Calculated properties

| formula | system | theory | remark | result |
|---|---|---|---|---|
| the aqueous cleavage of the Ge-Ge bond of Ge(OGeH3)2(GeH3)-GeH3 (a cluster model of germanium under its native oxide) by HF2⁻ | 3 further explicit waters, etchant at 1 mol/L, direct path with no adduct | r2SCAN-D4/SMD//B3LYP-D4 | this method missed its lab check; the change with temperature is unreliable; ωB97M-V's barriers for Ge and SiGe are far above those from measured etch rates | base-10 logarithm of the per-bond Eyring rate in s⁻¹ at 80 °C and an etchant concentration of 1 mol L⁻¹ -5.2 |
| Sb incorporated on the Si sublattice where Si-terminated CoSi$_{2}$(111) meets Ti(0001) in a coincidence lattice | one impurity atom per 0.86 nm², near-coincidence match of 7:12 surface cells, in-plane rotation 10.9°, misfit accommodated by straining the titanium -2.2% and -2.2% | r2SCAN | not checked against measurements; an idealized interface, with no sites tried inside the Ti; the partner has distorted; the host has moments that may be an artifact; the interface was relaxed in a higher electronic state | segregation energy at the most stable site, relative to a substitutional site in bulk CoSi$_{2}$ (negative = favorable segregation) -0.55 eV |
| A-type La$_{2}$O$_{3}$ | Ge$_\text{La}$, M$_{tot}$ = 0 μ_B at q = -1, M$_{tot}$ = 1 μ_B at q = -2 | HSE06 | one charge is never the lowest (negative U); the host also self-traps holes; such energies were too low in their lab check | vertical emission energy for radiative capture of a hole by the defect in charge state -2 2.81 eV |
| reaction ZrCpCl3* + H* → ZrCl3* + CpH* on Al-terminated D023-ZrAl3(110) | - | optB88-vdW//rev-vdW-DF2 | this method puts whole depositions too far uphill | surface reaction energy ΔE, each adsorbate in its own cell 0.68 eV |